Computed values

[transition-state theory on optB88-vdW//r2SCAN+rVV10 (no better than guessing on published processes)] bare Ru(0001) relative to amorphous Si3N4 carrying F (4.3 nm⁻²) and NH (4.3 nm⁻²), initial uptake of bis(ethylcyclopentadienyl)ruthenium with no inhibitor, under 10 Pa of precursor (remark: r2SCAN+rVV10 missed its lab check on sticking probabilities; first steps on ideal surfaces, not a film's selectivity; one patch of a glass that a learned potential made; the slab has a lower form; this approach missed its lab check on selectivity; uptake on Ru(0001) may be too high): log10 of the uptake rate on Ru(0001) over that on fluorinated Si3N4 at 250 °C = 19.0, log10 of the uptake rate on Ru(0001) over that on fluorinated Si3N4 at 350 °C = 15.9